DFT results

formula & system & functional & remark & result \\
\hline
the reactant complex of the gas-phase reaction WCl5 + Si(OH)(CH3)(OSiH3)2 → W(OSi(CH3)(OSiH3)2)Cl4 + HCl & doublet; second reactant: a molecular model of a silanol beside a methyl; surface modeled: a low-k organosilicate & r2SCAN-D4//ωB97X-D3(BJ) & not checked against measurements; strong spin-orbit coupling is left out & H$_{rel}$ (298 K, separated reactants as zero) -80.8 kJ/mol \\
amorphous Al$_{2}$O$_{3}$ with 7.2 OH per 100 Å² of surface & Mo(CO)6 adsorbed on a full inhibitor layer of HCOOH (bound by HCOOH + OH* → CHO2* + H2O; 4.5 per nm²), less one molecule per cell,, 1.11 nm² of surface per supercell & transition-state theory on rev-vdW-DF2//r2SCAN+rVV10 & not checked against measurements; one patch of a glass that a learned potential made; the slab has a lower form; with estimated vibrations & Arrhenius activation energy E$_{a}$,des for desorption of the intact molecule, T = 250 °C 0.37 eV; log10[k$_{des}$,mol (s⁻¹)] at 150 °C 12.0; log10[k$_{des}$,mol (s⁻¹)] at 250 °C 12.8 \\
vanadium-doped tetragonal Hf$_{0.5}$Zr$_{0.5}$O$_{2}$ (P42/nmc), 12.5% of cation sites occupied by V, with compensating vacancies on 3.12% of cation sites & σ = 0, single SQS configuration, Zr$_{14}$Hf$_{13}$V$_{4}$O$_{64}$ & r2SCAN+rVV10 & the tetragonal cell is distorted, and is tetragonal only on average & cell volume per cation 33.45 Å3 \\
a single In adatom on bare InAs(110) & - & transition-state theory on rev-vdW-DF2 with r2SCAN+rVV10's prefactor & the same calculation in r2SCAN+rVV10 missed its lab check on barriers; only a scale, as the barrier is under 3 kT & jump rate per path along the easiest diffusion direction at 400 °C 7.3e+10 s⁻¹ \\